Calculated properties

Q: What does DFT-PBE give for a sheet of MnGaAlS4?
A: The mean NN distance is 2.320 angstrom, the z_max − z_min of the atomic positions is 9.171 angstrom, the unit-cell parameter a is 3.689 angstrom and the S-site bond distance averaged over the first neighbor shell is 2.358 angstrom.

Task: estimate the DFT-PBEsol result for Hf2Ti2N3 in R3m, rhombohedral (on the lattice of Hf2Zr2N3).
Answer: mean NN distance 2.216 angstrom and average of the 6 shortest interatomic distances from the Ti site 2.241 angstrom

Q: What does DFT-PBE give for a sheet of Sb2Te3?
A: The mean NN distance is 3.053 angstrom, the z_max − z_min of the atomic positions is 7.403 angstrom, the unit-cell parameter a is 4.318 angstrom and the average of the 6 shortest interatomic distances from the Sb site is 3.107 angstrom.

Task: estimate the DFT-PBE result for Li2AgSb in Cmcm, orthorhombic (+2.4% biaxial strain in the (001) plane, other dimensions held).
Answer: mean NN distance 2.822 angstrom, minimum first-shell distance around Sb 2.750 angstrom and distance from antimony to the furthest atom in its first coordination sphere 3.155 angstrom

Task: estimate the DFT-PBE result for KYS2 in R-3m (+3% biaxial strain in the (0001) plane, other dimensions held).
Answer: mean NN distance 2.930 angstrom, minimum first-shell distance around S 2.812 angstrom and distance from sulfur to the furthest atom in its first coordination sphere 2.812 angstrom

Q: What does DFT-PBEsol give for OsCo in Pm-3m (on the lattice of FeCo)?
A: The mean NN distance is 2.424 angstrom and the average of the 8 shortest interatomic distances from the Os site is 2.424 angstrom.

Q: What does DFT-PBE give for LaYTa2O8 in P2 (+1.5% shear strain between [010] and [100])?
A: The mean NN distance is 2.005 angstrom, the minimum first-shell distance around O is 1.883 angstrom and the distance from oxygen to the furthest atom in its first coordination sphere is 2.207 angstrom.

Task: estimate the DFT-PBEsol result for Ag3CuPd2Sn2 in Amm2 (on the lattice of Ag3CuNi2Sn2).
Answer: mean NN distance 2.725 angstrom and average of the 12 shortest interatomic distances from the Pd site 2.805 angstrom

Task: estimate the DFT-PBEsol result for Ba2LaAg3O7 in Pmmm, orthorhombic (on the lattice of Ba2LaCu3O7).
Answer: mean NN distance 2.116 angstrom and Ag-site bond distance averaged over the first neighbor shell 1.997 angstrom

Task: estimate the r²SCAN+rVV10 result for ordered W0.5Mo0.5Se0.25Te1.75 in Pm, monoclinic (+2.25% shear strain between [010] and [001]).
Answer: mean NN distance 2.713 angstrom, minimum first-shell distance around Se 2.632 angstrom and distance from selenium to the furthest atom in its first coordination sphere 2.721 angstrom

Task: estimate the DFT-PBE result for Be5Hf in P6/mmm, hexagonal (+4.5% shear strain between [1-100] and [0001]).
Answer: mean NN distance 2.206 angstrom, minimum first-shell distance around Hf 2.615 angstrom and distance from hafnium to the furthest atom in its first coordination sphere 2.898 angstrom

Q: What does DFT-r2SCAN give for Cs2SnBr3I3 in R3m, rhombohedral (+2% biaxial strain in the (11-20) plane, other dimensions held)?
A: The mean NN distance is 3.032 angstrom, the minimum first-shell distance around Br is 2.641 angstrom and the distance from bromine to the furthest atom in its first coordination sphere is 2.645 angstrom.

Q: What does DFT-PBEsol give for ZnTlGe in P6_3mc, hexagonal (on the lattice of LiTlGe)?
A: The mean NN distance is 2.700 angstrom and the average of the 9 shortest interatomic distances from the Zn site is 3.028 angstrom.

Task: estimate the DFT-PBE result for a sheet of HfTiSe2Te2.
Answer: mean NN distance 2.670 angstrom, z_max − z_min of the atomic positions 3.362 angstrom, unit-cell parameter a 3.754 angstrom, unit cell dimension b 6.524 angstrom and average of the 6 shortest interatomic distances from the Ti site 2.700 angstrom

Task: estimate the DFT-PBEsol result for Hf4Zr4C3N5 in Cm (+5.4% shear strain between [100] and [010]).
Answer: mean NN distance 2.221 angstrom, minimum first-shell distance around C 2.217 angstrom and distance from carbon to the furthest atom in its first coordination sphere 2.370 angstrom

Q: What does DFT-PBEsol give for ordered W0.5Mo0.5N in P-6m2, hexagonal (+1.2% shear strain between [1-100] and [0001])?
A: The mean NN distance is 2.150 angstrom, the minimum first-shell distance around N is 2.145 angstrom and the distance from nitrogen to the furthest atom in its first coordination sphere is 2.193 angstrom.